| Formula | Symmetry | Case | Functional | Remark | Result |
|---|---|---|---|---|---|
| cubic IrAl | Pm-3m, No. 221 | isolated [111] nanowire with a diameter of 0.57 nm, made, longitudinal transport at 300 K, one 10-atom Al5Ir5 unit per period | RPBE on rescaled r2SCAN geometries | not checked against measurements; gapped, so only thermal carriers conduct and the value is very unsure | ballistic conductance 0.787 G₀; ballistic conductance per cross-sectional area 0.230 ×10¹⁵ S/m²; ratio to the bulk's ballistic conductance per area 0.707; ratio to the bulk's conductivity (at the same constant relaxation time) 0.172 |
| amorphous phase of In-Ga-Zn-O with 5:1:3 cation stoichiometry | - | O atom (bonded to 3 In; 3.13 Å from the defect) at interstitial H (charge -1; as a hydroxyl; nearest metals In at 2.4 Å, In at 2.6 Å, In at 2.6 Å, Ga at 2.7 Å and In at 3.0 Å) | r2SCAN meta-GGA | such values missed their lab check; a learned potential made the glass; the structure isn't a minimum in HSE06; it may ionize in a larger cell; metals trap two of the electrons, and in HSE06 such forms are almost never as stable as charge +1 | quadrupole coupling C_Q of ¹⁷O 4.45 MHz; field-gradient asymmetry η 0.06 |
| (-111)-oriented monoclinic HfO2 after surface hydroxylation (2.3 × 10¹⁴ terminal and 2.3 × 10¹⁴ bridging OH groups/cm²) | - | O atom (bonded to C, and to Hf of the surface; O-C 1.17 Å, O-surface Hf 2.52 Å; one of 2 alike) of intact adsorbed Mo(CO)6, at a coverage of 0.76/nm² | r2SCAN ΔSCF on r2SCAN+rVV10 geometries | its lab check passed, but had no case like this; a bond of the surface opens | core-level O 1s binding energy (from the vacuum level of the adsorbate-free surface, calibrated to one measured line) 538.21 eV; core-level O 1s binding-energy shift (relative to the substrate's own line) 3.00 eV; initial-state part of the O 1s shift (relative to the substrate's own line) 2.60 eV; final-state (screening) part of the O 1s shift (relative to the substrate's own line) 0.40 eV |
| hydroxylated monoclinic ZrO2(-111) surface with a bridging OH density of 4.5 nm⁻² | - | reaction O-H* + SiH2(NEt2)2 → O-SiH2(NEt2)* + HNEt2 (first ligand exchange), in-plane supercell area 1.33 nm² | RPBE//r2SCAN+rVV10 | r2SCAN+rVV10 missed its lab check on barriers; a higher saddle may lie on the way; the by-product is still bonded | reverse barrier (from the adsorbed products) 0.09 eV |
| gas-phase dissociation ZrCl4(NMe3)⁻ → ZrCl4⁻ + NMe3 | - | - | ωB97M-V//ωB97X-D3(BJ) | not checked against measurements | dissociation energy at 0 K 0.70 eV |
| gaseous BBr2I | - | name: dibromoiodoborane | ωB97X-D3(BJ) | - | B-Br distance (center to ligand) 1.891 Å; B-I distance 2.100 Å; Br-B-Br angle 120 degrees; Br-B-I angle 120 degrees |
| amorphous In-Ga-Zn oxide (In:Ga:Zn = 2:2:1) | - | O atom (bonded to 1 In, 1 Ga and 2 Zn; 2.73 Å from the defect) at interstitial H (charge +1; as a hydroxyl; nearest metals Ga at 2.4 Å, Ga at 2.4 Å, In at 2.9 Å, In at 3.1 Å and Ga at 3.1 Å) | r2SCAN meta-GGA | such values missed their lab check; a learned potential made the glass | quadrupole coupling C_Q of ¹⁷O 3.31 MHz; field-gradient asymmetry η 0.53 |
| zinc blende AlN co-doped with 4.17% Be and 4.17% Hf on the cation sites | - | relaxed lattice parameters and positions (zero stress), one Al44Be2Hf2N48 SQS, no configurational averaging | DFT-LDA | not checked against measurements | energy relative to the wurtzite phase 58.6 meV per formula unit |
| OH-terminated α-cristobalite SiO2(101), 4.9 single SiOH/nm² | - | reaction O-Sn(NMe2)3* + H2O + H2O → O-Sn(NMe2)2(OH)* + HNMe2 + H2O (co-reactant's ligand exchange; following O-H* + Sn(NMe2)4 → O-Sn(NMe2)3* + HNMe2; the grafted Sn is bonded to one O of the surface), in-plane supercell area 1.63 nm² | transition-state theory on RPBE//r2SCAN+rVV10 | r2SCAN+rVV10 missed its lab check on barriers; the products lie above the transition state | log10 of the rate constant of crossing the barrier in s⁻¹ (from the adsorbed state, 100 °C) 4.7; log10 of the rate constant of crossing the barrier in s⁻¹ (from the adsorbed state, 200 °C) 6.1; log10 of the rate constant of crossing the barrier in s⁻¹ (from the adsorbed state, 300 °C) 7.1; log10 of the rate constant of crossing the barrier in s⁻¹ (from the adsorbed state, 400 °C) 7.7 |
| shorted MFM stack of RhAl(110)/o-Hf0.5Zr0.5O2(001) (Pca21)/RhAl(110) | - | 8 cation planes thick, ordered alloy, CsCl-type RhAl strained to fit the film, abrupt single-domain model, polarization counted from cubic fluorite, at the interface that the polarization points away from | r2SCAN+rVV10 | not checked against measurements | distance from the film's outermost cations to the electrode's first plane 2.77 Å; buckling of the electrode's first plane 0.56 Å; Bader charge of the nearer half of the electrode 4.27 e/nm²; mean Bader charge of the film's outermost O -1.42 e; greatest height of the film's O beyond its outermost cations 1.71 Å |
| rhombohedral AlF3 | - | Sb_Al defect, chemical potentials referenced to the elemental phases | HSE06 hybrid DFT | not checked against measurements | formation energy with Fermi level in mid gap 7.82 eV; most stable charge with Fermi level in mid gap 0.00 e; formation energy with Fermi level at valence band top (charge +2) -0.24 eV; formation energy with Fermi level at valence band top (charge +1) 3.74 eV; formation energy with Fermi level at valence band top (charge 0) 7.82 eV; formation energy with Fermi level at valence band top (charge -2) 25.99 eV |
| cubic AuAl2 | Fm-3m, No. 225 | Cl bound to the Au vacancy, Cl coordination: 8 Al, incl. E_f(V_Au) vs. elemental Au, Cl source: Cl2 gas | PBEsol on rescaled r2SCAN geometries | not checked against measurements | solution energy (without zero-point energy) 2.50 eV |
| bulk NiCl2 | R-3m | etch reaction NiCl2(s) + HCOOH(g) → NiCl(HCOO)(g) + HCl(g) | HSE06-D3(BJ)//r2SCAN+rVV10 | only r2SCAN+rVV10 has a lab check's verdict | overall reaction energy per atom removed 2.82 eV |
| Sr-doped tetragonal (P42/nmc) Hf0.5Zr0.5O2 with Sr on 3.12% of cation sites and compensating vacancies on 1.56% of O sites | - | lattice-matched to the polar phase's (001) plane under -1% biaxial strain, own minimum-energy orientation, cation disorder from a single Zr16Hf15SrO63 SQS | r2SCAN meta-GGA | the same calculation in r2SCAN+rVV10 missed its lab check; the tetragonal cell is distorted, and is tetragonal only on average; linear only in small fields | mean static permittivity (at fixed strain) 43.3; static permittivity normal to the film (at fixed strain, with its fourfold axis in the film's plane) 66.6; lowest principal static permittivity (at fixed strain) 20.7; middle principal static permittivity (at fixed strain) 41.6; highest principal static permittivity (at fixed strain) 67.7 |
| Sn-doped monoclinic ZrO2 (P21/c) with 3.12% of cation sites substituted | - | relaxed lattice parameters and positions (zero stress), one Zr31SnO64 SQS, no configurational averaging | DFT (PBEsol) | not checked against measurements | calculated band gap (counting any defect levels) 3.44 eV |
| the gas-phase dissociation MoH(CO)⁺ → Mo(CO) + H⁺ | - | - | ωB97M-V//ωB97X-D3(BJ) | not checked against measurements | dissociation energy at 0 K 9.40 eV |
| gas-phase dipolar dissociation e⁻ + ZrF4(AsH3) → ZrF4⁻ + AsH3⁺ + e⁻ | - | - | B2GP-PLYP-D3(BJ)//ωB97X-D3(BJ) | not checked against measurements | thermochemical threshold energy at 0 K 9.49 eV |
| amorphous phase of In-Ga-Zn-O with 2:1:3 cation stoichiometry | - | metal with the most spin at an O vacancy holding one H (charge 0; with one electron trapped on metals) | HSE06 on r2SCAN geometries | not checked against measurements; a learned potential made the glass; this method's Ga and In couplings were 30 to 70% too small in two measured radicals; the isotropic part lacks core polarization; such forms are almost never the stable ones; most sites may ionize in a larger cell | isotropic ¹¹⁵In hyperfine coupling (mean over 4 sites where that is In) 3214 MHz; isotropic ¹¹⁵In hyperfine coupling (lowest of 4 sites where that is In) 1757 MHz; isotropic ¹¹⁵In hyperfine coupling (highest of 4 sites where that is In) 5491 MHz; scatter (1σ) of the isotropic ¹¹⁵In hyperfine coupling (over 4 sites where that is In) 1653 MHz |
| amorphous phase of In-Ga-Zn-O with 3:1:2 cation stoichiometry | - | O atom (bonded to 1 In, 1 Ga and 2 Zn; 2.90 Å from the defect) at an O vacancy holding one H (charge +1; as H on metal; the missing O was bonded to 2 In and 1 Ga; nearest metals Ga at 1.8 Å, In at 2.2 Å, In at 2.4 Å, Ga at 3.4 Å and Zn at 3.5 Å) | LAK on r2SCAN geometries | such values missed their lab check; a learned potential made the glass | quadrupole coupling C_Q of ¹⁷O -2.72 MHz |
| bare TiN(100) surface versus an amorphous SiO2 surface with 4.1 OH per nm² | - | initial uptake of bis(cyclopentadienyl)ruthenium after the inhibitor butanethiol (100 Pa; a full layer wherever it stays), precursor pressure at the surface 10 Pa | transition-state theory on rev-vdW-DF2//r2SCAN+rVV10 (no better than guessing on published processes) | this method missed its lab check on sticking probabilities; first steps on ideal surfaces, not a film's selectivity; one patch of a glass that a learned potential made; the slab has a lower form; this approach missed its lab check on selectivity; uptake on TiN(100) is rough | log10 of the uptake rate on TiN(100) over that on SiO2 (150 °C) -52.5; log10 of the uptake rate on TiN(100) over that on SiO2 (250 °C) -43.3; log10 of the uptake rate on TiN(100) over that on SiO2 (350 °C) -36.9 |
| subsurface O interstitial in RhAl(110) (Al/Rh termination) | - | weakest-bound O at 5.3 atoms/nm² (4/cell), most stable subsurface site at depth ≤ 2.15 Å, others still adsorbed | rev-vdW-DF2 | - | largest displacement of a host atom (in the cell, from all its O atoms together) 0.60 Å; strain energy of the host lattice (in the cell, from all its O atoms together) 1.82 eV |
| a-InGaZnO4 at a low density of 5.53 g/cm³ | - | In atom (bonded to 6 O at 2.06 to 2.60 Å), pristine, quenched model 2 | HSE06 on r2SCAN geometries | such values missed their lab check, which had only other elements; a learned potential made the glass | quadrupole coupling C_Q of ¹¹⁵In -175 MHz |
| Si(110), with one H on each top Si atom | - | etch step H2O2(g) → H2O (near the surface, with no covalent bond to it) + O (on the site's own Si and its neighbour Si), with the surface's Si-Si parted (the first reaction of H2O2 near the Si-Si back bond of (*Si)(*SiH)2Si(OH)), 1.25 nm² cell | r2SCAN+rVV10 | not checked against measurements | adsorption energy before reaction (negative if bound) -0.42 eV; reaction energy (from the separated reactants to the product) -5.30 eV |
| tetragonal ZrO2 (P42/nmc) with cation sites 6.25% occupied by Mo and 3.12% vacant as charge compensation | - | relaxed lattice parameters and positions (zero stress), one Zr29Mo2O64 SQS, no configurational averaging | HSE06 hybrid DFT | not checked against measurements; the tetragonal cell is distorted, and is tetragonal only on average | mean optical permittivity 4.73 |
| H_i in a-Ga-Zn-O (Ga:Zn = 5:1) | - | model 3 (174 atoms/cell) | r2SCAN meta-GGA | a learned potential made the glass; not checked against measurements | mean energy over all O sites, relative to the most stable form found (charge +1) 1.03 eV; standard deviation of the energy over all O sites (charge +1) 0.38 eV |
| unimolecular decomposition NbH4⁻ → H + NbH3⁻ in vacuum | - | - | ωB97M-V//ωB97X-D3(BJ) | not checked against measurements | dissociation energy at 0 K 3.16 eV |
| Mg at the Σ5 (210)[001] symmetric tilt grain boundary in fcc Rh | - | substituting for Rh, 1.24 solute atoms per nm² | LAK + Landauer transport | the same calculation in r2SCAN missed its lab check on pure metals' clean boundaries; may not be converged | specific resistance added to the clean boundary's 0.067 fΩ m²; specific resistance 0.368 fΩ m²; mean electron reflection probability 46.6 %; Landauer conductance per area 1.266 ×10¹⁵ S/m² |
| gas-phase reaction GaCl3(NCMe) → GaCl3 + MeCN | - | NCMe: acetonitrile | ωB97M(2)//PBE0-D3(BJ) | this method missed its lab check | bond dissociation enthalpy at 298 K 86.8 kJ/mol |
| Hf(NH)Br2 adsorbed on Hf/N-terminated HfN(100) | - | - | rev-vdW-DF2 | - | shortest bond from adsorbate Hf to surface N 2.12 Å; shortest bond from adsorbate Hf to surface Hf 3.09 Å; shortest bond from adsorbate Br to surface Hf 2.88 Å; shortest bond from adsorbate N to surface Hf 2.09 Å; Hf-Br bond length within the adsorbate 2.62 Å; Hf-N bond length within the adsorbate 1.98 Å |
| a-Al2O3 (7.2 OH/nm²) | - | reaction Mo(CO)6 → Mo(CO)5* + CO at a full inhibitor layer of methanethiol (bound by MeSH + OH* → CH3S* + H2O; 4.5 per nm²), in-plane cell area 1.11 nm² | ωB97M-V//r2SCAN+rVV10 | not checked against measurements; from a constrained structure, not a true saddle; one patch of a glass that a learned potential made; the slab has a lower form | transition-state energy (relative to the separated reactants) 2.14 eV; activation barrier (from the adsorbed state) 2.90 eV |
| the reaction CH3CH* → CH2CH* + H* on N/Ti-terminated TiN(100) | - | - | optB88-vdW//rev-vdW-DF2 | the same calculation in rev-vdW-DF2 missed its lab check | activation barrier from the adsorbed reactant 1.13 eV |
| gas-phase reaction [PbF2]2 → 2 PbF2 | - | - | a collision-limit estimate on ωB97M-V//PBE0-D3(BJ) | not checked against measurements | log10 of an upper bound on the high-pressure rate constant in s⁻¹ (200 °C) -1.4; log10 of an upper bound on the high-pressure rate constant in s⁻¹ (300 °C) 2.0; log10 of an upper bound on the high-pressure rate constant in s⁻¹ (400 °C) 4.4 |